[one-shot HSE06 on r²SCAN+rVV10 orbitals and geometries] unsupported (100) nanosheet comprising 6 cationic layers of orthorhombic Pca21-ZrO2, c-polar, 1×2 surface cell (51 Å²), clean faces, 1 Al_Zr + 1 F_O, both at the second cation layer (remark: not checked against measurements): dopant solution energy per Al atom, referenced to α-Al2O3 and HF consumed and monoclinic ZrO2 and H2O released = -0.657 eV per Al